DFT results

When an As dangling bond (backed by two Ga and one As) with added F near the interface of Al2O3 on As-terminated GaAs(001) (1.2 Å into the GaAs from interface 2, the lower As-terminated (001) face of GaAs against Al2O3) is calculated with DFT (r2SCAN) (remark: one site in one model; the site was built around H, so may be tight; a lower structure may be missing; the passivant doesn't stay bonded at the defect; the defect moves or rebonds away from this site; not checked against measurements), the binding energy of F relative to a free F atom (positive if bound), charge state -1 before and after binding is 3.76 eV and the F binding energy Eb (free-atom reference, EF at the GaAs VBM, positive = bound) is 4.14 eV. We ran hybrid DFT (HSE06) on an O vacancy with added F near the Al2O3/In-terminated InP(001) interface (0.1 Å into the amorphous Al2O3 from interface 1, the upper cation-terminated (001) face of InP against Al2O3) (remark: one site in one model; includes a wider rearrangement of the stack; not checked against measurements) and found that its binding energy of F relative to a free F atom (positive if bound), charge state +1 before and after binding is 6.82 eV, its binding energy of F relative to a free F atom (positive if bound), charge state 0 before and after binding is 5.35 eV, its binding energy of F relative to a free F atom (positive if bound), charge state -1 before and after binding is 5.34 eV, its F binding energy Eb (free-atom reference, positive if bound, EF at InP midgap) is 6.38 eV and its Eb vs. free F atom (EF = Ec of InP, > 0 if bound) is 5.71 eV. We ran hybrid DFT (HSE06) on a V_O–F complex near the Al2O3/GaN(0001) interface (1.1 Å into the amorphous Al2O3 from interface 2, the N face, (000-1), of GaN against Al2O3) (remark: one site in one model; the defect moves or rebonds away from this site; not checked against measurements) and found that its F binding energy Eb (free-atom reference, positive if bound, EF at GaN midgap) is 6.71 eV and its Eb vs. free F atom (EF = Ec of GaN, > 0 if bound) is 5.11 eV. We ran DFT (r2SCAN) on a •In≡P2O dangling bond with an added F, near the HfO2/InP(001) interface with In termination (1.0 Å into the InP from interface 2, the lower cation-terminated (001) face of InP against HfO2) (remark: one site in one model; the site was built around H, so may be tight; a lower structure may be missing; the passivant also bonds to other atoms; its depth differs with its charge; not checked against measurements) and found that its binding energy of F relative to a free F atom (positive if bound), charge state +1 before and after binding is 2.86 eV. When F-decorated O vacancy near the interface of amorphous Al2O3 on amorphous SiO2 (0.5 Å into the amorphous SiO2 from interface 1) is calculated with hybrid DFT (HSE06) (remark: one site in one model; a lower state of another sort isn't counted; includes a wider rearrangement of the stack; not checked against measurements), the energy required to remove the F atom to a free atom, with the Fermi level at the VBM of amorphous Al2O3 is 4.53 eV. When an O vacancy with added F near the interface of orthorhombic Hf0.5Zr0.5O2(100) on amorphous SiO2 (3.0 Å into the orthorhombic Hf0.5Zr0.5O2 from interface 1) is calculated with hybrid DFT (HSE06) (remark: one site in one model; not checked against measurements), the binding energy of F relative to a free F atom (positive if bound), charge state +1 before and after binding is 6.80 eV and the binding energy (positive if bound) relative to a free F atom (Fermi level at the CBM of orthorhombic Hf0.5Zr0.5O2) is 4.50 eV. We ran hybrid DFT (HSE06) on an N vacancy with added F near the interface of Al2SiO5 on GaN(0001) (1.5 Å into the GaN from interface 1, the Ga face, (0001), of GaN against Al2SiO5) (remark: one site in one model; the defect moves or rebonds away from this site; not checked against measurements) and found that its binding energy of F relative to a free F atom (positive if bound), charge state +1 before and after binding is 3.41 eV. We ran HISS on a Ga dangling bond with three N back-bonds plus an added F atom near the interface between Si3N4 and the polar faces of Al0.25Ga0.75N (0.6 Å into the Al0.25Ga0.75N from interface 1, the metal face, (0001), of Al0.25Ga0.75N against Si3N4) (remark: one site in one model; the defect moves or rebonds away from this site; the site was built around H, so may be tight; a lower structure may be missing; the passivant also bonds to other atoms; not checked against measurements) and found that its Eb vs. free F atom (EF = Ec of Al0.25Ga0.75N, > 0 if bound) is 4.64 eV. When C on O's site with added F near the interface of amorphous HfO2 on amorphous InGaZnO4 (0.9 Å into the amorphous InGaZnO4 from interface 1) is calculated with hybrid DFT (HSE06) (remark: one site in one model; not checked against measurements), the binding energy of F relative to a free F atom (positive if bound), charge state -1 before and after binding is 4.51 eV. When an O vacancy with added F near the interface of orthorhombic Hf0.5Zr0.5O2(100) on amorphous Al2O3 (0.0 Å into the amorphous Al2O3 from interface 1) is calculated with HISS (remark: one site in one model; not checked against measurements), the binding energy of F relative to a free F atom (positive if bound), charge state +1 before and after binding is 6.82 eV, the binding energy of F relative to a free F atom (positive if bound), charge state 0 before and after binding is 6.01 eV, the binding energy of F relative to a free F atom (positive if bound), charge state -1 before and after binding is 6.04 eV and the binding energy (positive if bound) relative to a free F atom (Fermi level at the CBM of orthorhombic Hf0.5Zr0.5O2) is 6.04 eV. We ran hybrid DFT (HSE06) on a dangling bond on twofold Si-coordinated N with F added near the Si2N2O/Si(001) interface (4.6 Å into the amorphous Si2N2O from interface 1) (remark: one site in one model; the site was built around H, so may be tight; a lower structure may be missing; not checked against measurements) and found that its binding energy of F relative to a free F atom (positive if bound), charge state 0 before and after binding is 2.59 eV, its binding energy relative to an isolated F atom with the Fermi level at the Si valence band maximum (positive = bound) is 2.30 eV, its BE relative to gas-phase atomic F (EF = (EC + EV)/2 of Si, positive = favorable binding) is 1.73 eV and its BE relative to gas-phase atomic F (EC − EF = 0 in Si, positive = favorable binding) is 1.17 eV. When a Ga dangling bond (backed by three As) with added F near the interface of HfO2 on GaAs(110) (0.9 Å into the GaAs from interface 1, the upper (110) face of GaAs against HfO2) is calculated with DFT (r2SCAN) (remark: one site in one model; the site was built around H, so may be tight; a lower structure may be missing; the passivant also bonds to other atoms; not checked against measurements), the binding energy of F relative to a free F atom (positive if bound), charge state 0 before and after binding is 6.07 eV, the F binding energy Eb (free-atom reference, EF at the GaAs VBM, positive = bound) is 5.35 eV, the F binding energy Eb (free-atom reference, positive if bound, EF at GaAs midgap) is 5.77 eV and the Eb vs. free F atom (EF = Ec of GaAs, > 0 if bound) is 6.06 eV.